DFT results

Q: What does CCSD(T)//ωB97X-D3(BJ) give for the gas-phase dissociation HfCpH3 → HfCpH2 + H (remark: not checked against measurements)?
A: The 0 K bond dissociation energy is 3.36 eV.

Q: What does r2SCAN+rVV10 give for the etch step *RhCl + *Cl → RhCl2(g) (the Rh is an adatom, and takes Cl from the terrace) on Rh(111) bearing 1.0 terrace Cl per nm² (surface unit cell of 0.99 nm²) (remark: r2SCAN+rVV10's magnetism here may be an artefact)?
A: The Rh-Cl separation at the saddle point (bond formed in the reaction) is 2.99 Å, the Rh-Cl distance at the transition state, a bond that the reaction breaks, shorter of two is 2.57 Å, the Rh–Cl distance at the saddle point, longer of two bonds broken by the reaction is 4.42 Å and the lower bound on the barrier's imaginary frequency along the reaction coordinate at the transition state is 90 1/cm.

Task: estimate the r²SCAN result for a Ga atom (with a share of the trapped electrons; neighbours O at 1.92, 2.04 and 2.27 Å; nearest metal Ga at 2.49 Å; 4.92 Å from the defect) at interstitial H (charge -1; as a hydroxyl; nearest metals Ga at 2.3 Å, Ga at 2.5 Å, Ga at 2.6 Å, Ga at 2.9 Å and Ga at 3.2 Å) in non-crystalline Ga2O3 (remark: such values missed their lab check; a learned potential made the glass; metals trap two of the electrons, and in HSE06 such forms are almost never as stable as charge +1; includes a lasting rearrangement of the glass).
Answer: ⁷¹Ga quadrupole coupling constant (C_Q) -36.3 MHz and EFG asymmetry parameter η 0.43

Task: estimate the transition-state theory on r2SCAN+rVV10 result for MoO2Cl2 adsorbed on a full inhibitor layer of (dimethylamino)trimethylsilane (bound by SiMe3(NMe2) → SiC5H14N* + ½ H2; 2.0 per nm²) on bare Co(0001) (1.47 nm² cell) (remark: not checked against measurements; with estimated vibrations).
Answer: activation energy for molecular desorption from the Arrhenius equation at 400 °C 2.65 eV, log10 of the prefactor of molecular desorption in s⁻¹ at 400 °C 17.2, log10 of the first-order rate constant for molecular desorption in s⁻¹ at 250 °C -8.4, log10 of the first-order rate constant for molecular desorption in s⁻¹ at 400 °C -2.7 and log10 of the first-order rate constant for molecular desorption in s⁻¹ at 550 °C 0.9

Q: What does B2GP-PLYP-D3(BJ)//ωB97X-D3(BJ) give for the gas-phase dissociation IrCp(CO)(PMe3) → IrCp(CO) + PMe3 (remark: not checked against measurements; a ground state's spin is unsure)?
A: The 0 K bond dissociation energy is 3.53 eV.

Q: What does r2SCAN+rVV10 give for the band of the O-H stretch of OH bonded to Ge (one mode per cell) at the reacting site after the step O-H* + Hf(NEtMe)4 → O-Hf(NEtMe)3* + HNEtMe on Ge(100)-(2×1):H,OH (one of each per dimer, OH at the same end of every dimer in a row) (1.3 nm² supercell) (remark: the product may have lower forms)?
A: The mean internuclear distance r of the bonds taking part in the stretch is 0.967 Å and the Cartesian force constant of the bonded pair projected onto the bond axis is 48.3 eV/Å².

Q: What does r2SCAN-D4//ωB97X-D3(BJ) give for the gas-phase dissociative ionization e⁻ + SiOBr2 → SiBr2⁺ + O + 2 e⁻ (remark: not checked against measurements)?
A: The minimum energy thermochemically required for the reaction at 0 K is 14.59 eV.

Task: estimate the rev-vdW-DF2 result for an adlayer of hfac on Ir(111) (1.61 nm² cell, hfac: hexafluoroacetylacetonate) (remark: not checked against measurements; a forced packing, past saturation).
Answer: average formation energy ΔE_form per adsorbed species at 3.7 adsorbates/nm², with gaseous H2O, CH4, HF and H2 as references 9.80 eV

Task: estimate the harmonic transition-state theory on optB88-vdW//rev-vdW-DF2 result for the reaction MoH2Cp2* → MoH2(cyclo[CCHCHCHCH])(Cp)* + H* on Si-terminated Mo3Si(110) (remark: the same calculation in rev-vdW-DF2 missed its lab check on barriers).
Answer: log10 of the forward rate constant in s⁻¹ at 200 °C 11.1, log10 of the forward rate constant in s⁻¹ at 300 °C 11.5, log10 of the forward rate constant in s⁻¹ at 400 °C 11.7, base-10 logarithm of the per-site reverse rate constant in s⁻¹ at 300 °C and unit coverages 1.7 and log10 of the reactive sticking coefficient at 300 °C 0.0

Task: estimate the ωB97M-V//PBE0-D3(BJ) result for the gas-phase reaction InH2(OMe) → InH3 + HCHO (remark: not checked against measurements).
Answer: 298 K reaction enthalpy 118.5 kJ mol⁻¹, reaction Gibbs energy, Δ_rG, at T = 298 K and p = 1 bar 80 kJ mol⁻¹, reaction Gibbs energy, Δ_rG, at T = 500 K and p = 1 bar 53 kJ mol⁻¹ and reaction Gibbs energy, Δ_rG, at T = 700 K and p = 1 bar 26 kJ mol⁻¹

Task: estimate the HSE06 result for F incorporated on the N sublattice neighboring F incorporated on the N sublattice in wurtzite GaN (ground-state configuration in each charge state) (remark: the pair may not be bound; its two charges lie on unlike sites or axes; not checked against measurements).
Answer: (4+/2+) thermodynamic transition level above the valence band edge 1.33 eV, pressure coefficient of the (+4/+2) transition level relative to the valence band maximum -15 meV/GPa and pressure coefficient of E_C − ε(+4/+2) 53 meV/GPa

Task: estimate the HSE06 on r2SCAN geometries result for an In atom (bonded to 6 O; 3.98 Å from the defect) at interstitial H (charge -1; as a hydroxyl; nearest metals Zn at 2.5 Å, In at 2.6 Å, In at 2.7 Å, In at 3.4 Å and In at 3.6 Å) in amorphous oxide with a metal composition of In:Ga:Zn = 10:1:1 (remark: such values missed their lab check, which had only other elements; a learned potential made the glass; it may ionize in a larger cell; metals trap two of the electrons, and in HSE06 such forms are almost never as stable as charge +1; includes a lasting rearrangement of the glass).
Answer: C_Q (e²qQ/h) of ¹¹⁵In -268 MHz

Q: What does harmonic transition-state theory on rev-vdW-DF2 give for cyclo[C(CHCH3)CHCHCHCHCH]* → cyclo[C(CHCH2)CHCHCHCHCH]* + H* on Ru(10-11) (remark: this method missed its lab check on barriers)?
A: The log10 of the forward rate constant in s⁻¹ at 200 °C is 10.5, the log10 of the forward rate constant in s⁻¹ at 300 °C is 10.9, the log10 of the forward rate constant in s⁻¹ at 400 °C is 11.2 and the base-10 logarithm of the per-site reverse rate constant in s⁻¹ at 300 °C and unit coverages is 5.5.

Task: estimate the binary-encounter-Bethe (BEB) theory on Hartree-Fock orbitals with an ωB97M-V threshold result for gaseous SiOFBr (name: bromofluorooxosilicon) (remark: not checked against measurements).
Answer: total ionization cross section at an incident electron energy of 100 eV 7.88 Å², total ionization cross section at an incident electron energy of 200 eV 6.52 Å², total ionization cross section at an incident electron energy of 500 eV 3.96 Å² and total ionization cross section at an incident electron energy of 1000 eV 2.43 Å²

Task: estimate the DD-PBE0 on HSE06 geometries result for H in an interstitial position neighboring an O vacancy defect in HfZrO4 (hafnium zirconium oxide) in Pc (polar orthorhombic phase, Hf and Zr in alternate (001) planes, charge -2, spin 1/2, on the O site with 1 Hf and 2 Zr at a mean 2.11 Å, about C1 symmetry, nucleus: Zr with 1 H at 1.99 Å and 6 O at 2.12 to 2.48 Å, with the most spin) (remark: not checked against measurements).
Answer: ⁹¹Zr quadrupole coupling constant C_Q 21.4 MHz

Q: What does RPBE//r2SCAN+rVV10 give for the reaction O-H* + Mo(NtBu)2(NMe2)2 → O-Mo(NtBu)2(NMe2)* + HNMe2 (first ligand exchange) on hydroxylated α-Al2O3 substrate, (0001) face, bridging OH site density 15.3 nm⁻² (surface cell area 1.37 nm²) (remark: not checked against measurements; other bonds change too)?
A: The E(separated products) − E(separated reactants) is 0.36 eV and the pre-desorption reaction energy, from separated reactants to adsorbed products is 2.07 eV.